Calculated properties

transition-state theory on r2SCAN+rVV10 run on Ru (0001), bare, reaction Hf(NEtMe)4 → C12H31HfN4* + H* (by C-H scission; Hf(NEtMe)4 = tetrakis(ethylmethylamido)hafnium) at a full inhibitor layer of (dimethylamino)trimethylsilane (bound by SiMe3(NMe2) → SiC5H14N* + ½ H2; 1.9 per nm²), less one molecule per cell,, 1.57 nm² cell, gas at 10 Pa (remark: not checked against measurements; an unconfirmed saddle; assumes that the H is carried off; the inhibitors move aside, over an unknown barrier; with estimated vibrations) finished: log10 of net reaction events per site per second at 150 °C, disregarding competing reactions = 4.1, log10 of net reaction events per site per second at 250 °C, disregarding competing reactions = 4.1, log10 of net reaction events per site per second at 350 °C, disregarding competing reactions = 4.0
transition-state theory on r2SCAN+rVV10 run on W (110), bare, reaction Hf(NMe2)4 → C8H23HfN4* + H* (by C-H scission; Hf(NMe2)4 = tetrakis(dimethylamido)hafnium) at a full inhibitor layer of p-toluidine (bound by toluidine → C7H8N* + ½ H2; 2.0 per nm²), 1.48 nm² cell, gas at 10 Pa (remark: not checked against measurements; an unconfirmed saddle; assumes that the H is carried off; the inhibitors move aside, over an unknown barrier; with estimated vibrations) finished: log10 of net reaction events per site per second at 150 °C, disregarding competing reactions = -15.1, log10 of net reaction events per site per second at 250 °C, disregarding competing reactions = -13.5, log10 of net reaction events per site per second at 350 °C, disregarding competing reactions = -12.4
transition-state theory on r2SCAN+rVV10 run on clean TiN(100), reaction [C2H6N]* + Ru(C6H6)(chd) → [C2H6N]Ru(C6H6)* + chd (Ru(C6H6)(chd) = (benzene)(1,3-cyclohexadiene)ruthenium) at a full inhibitor layer of bis(dimethylamino)dimethylsilane (bound by SiMe2(NMe2)2 → SiC4H12N* + C2H6N*; 1.1 per nm²), less one molecule per cell,, 1.78 nm² cell, gas at 10 Pa (remark: not checked against measurements; from a constrained structure, not a true saddle; its electronic state is in doubt; the final products' energy is unknown; with estimated vibrations) finished: log10 of net reaction events per site per second at 150 °C, disregarding competing reactions = -36.6, log10 of net reaction events per site per second at 250 °C, disregarding competing reactions = -29.8, log10 of net reaction events per site per second at 350 °C, disregarding competing reactions = -25.2
transition-state theory on r2SCAN+rVV10 run on OH-terminated amorphous HfO2 (6.7 OH nm⁻²), reaction SiMe(NMe2)3 → SiMe(NMe2)2* + NMe2* (SiMe(NMe2)3 = tris(dimethylamino)(methyl)silane), 1.19 nm² cell, gas at 10 Pa (remark: this method missed its lab check on sticking probabilities; one patch of a glass that a learned potential made; other bonds change too; the product can fall back, so it assumes a further step that takes 1 s; with estimated vibrations) finished: log10 of net reaction events per site per second at 150 °C, disregarding competing reactions = -9.1, log10 of net reaction events per site per second at 250 °C, disregarding competing reactions = -8.6, log10 of net reaction events per site per second at 350 °C, disregarding competing reactions = -9.8, log10 of net reaction events per site per second at 450 °C, disregarding competing reactions = -10.8
transition-state theory on r2SCAN+rVV10 run on OH-terminated amorphous Al2O3 (7.2 OH nm⁻²), reaction O-H* + HfCl4 → O-HfCl3* + HCl at a full inhibitor layer of bis(dimethylamino)dimethylsilane (bound by SiMe2(NMe2)2 + H* → SiC4H12N* + C2H7N; 1.8 per nm²), 1.11 nm² cell, gas at 10 Pa (remark: not checked against measurements; a lower path may exist; from a constrained structure, not a true saddle; one patch of a glass that a learned potential made; the separated products may be too high; the slab has a lower form; the top may be a constrained point on the way into the layer; with estimated vibrations) finished: log10 of net reaction events per site per second at 150 °C, disregarding competing reactions = 0.0, log10 of net reaction events per site per second at 250 °C, disregarding competing reactions = 1.3, log10 of net reaction events per site per second at 350 °C, disregarding competing reactions = 1.0
transition-state theory on ωB97M-V//r2SCAN+rVV10 run on OH-terminated amorphous SiO2 (4.1 OH nm⁻²), reaction [C4H12NSi]* + Ru(acac)2(CO)2 → [C4H12NSi]Ru(acac)2(CO)* + CO (Ru(acac)2(CO)2 = bis(acetylacetonato)dicarbonylruthenium) at a full inhibitor layer of bis(dimethylamino)dimethylsilane (bound by SiMe2(NMe2)2 + H* → SiC4H12N* + C2H7N; 2.1 per nm²), less one molecule per cell,, 1.45 nm² cell, gas at 10 Pa (remark: not checked against measurements; one patch of a glass that a learned potential made; the reference layer relaxed to a lower form; the slab has a lower form; with estimated vibrations) finished: log10 of net reaction events per site per second at 150 °C, disregarding competing reactions = -14.0, log10 of net reaction events per site per second at 250 °C, disregarding competing reactions = -11.8, log10 of net reaction events per site per second at 350 °C, disregarding competing reactions = -10.4
transition-state theory on optB88-vdW//r2SCAN+rVV10 run on amorphous Si3N4 with 4.3 NH2 and 4.3 NH per nm², reaction RuCpEt(CO)2 → RuC9H10O2* (in which the surface's Si-N bond parts; RuCpEt(CO)2 = dicarbonyl(cyclopentadienyl)(ethyl)ruthenium) at a full inhibitor layer of acetylacetone (enol) (bound by Hacac + NH2* → C5H7O2* + NH3; 3.4 per nm²), 1.16 nm² cell, gas at 10 Pa (remark: not checked against measurements; from a constrained structure, not a true saddle; its edge-sharing tetrahedra may be unusually reactive; one patch of a glass that a learned potential made; the final products' energy is unknown; the slab has a lower form; with estimated vibrations) finished: log10 of net reaction events per site per second at 150 °C, disregarding competing reactions = -57.5, log10 of net reaction events per site per second at 250 °C, disregarding competing reactions = -47.1, log10 of net reaction events per site per second at 350 °C, disregarding competing reactions = -39.9
transition-state theory on rev-vdW-DF2//r2SCAN+rVV10 run on Mo (110), bare, reaction MoOCl4 → MoOCl3* + Cl* at a full inhibitor layer of bis(dimethylamino)dimethylsilane (bound by SiMe2(NMe2)2 → SiC6H17N2* + ½ H2; 2.0 per nm²), 1.54 nm² cell, gas at 10 Pa (remark: not checked against measurements; a product has no bond to the surface, and might desorb; an upper limit; the adsorbed precursor is ionized, so this holds only at about one per cell; the inhibitors move aside, over an unknown barrier; with estimated vibrations) finished: log10 of net reaction events per site per second at 250 °C, disregarding competing reactions = 4.2, log10 of net reaction events per site per second at 400 °C, disregarding competing reactions = 4.1, log10 of net reaction events per site per second at 550 °C, disregarding competing reactions = 3.0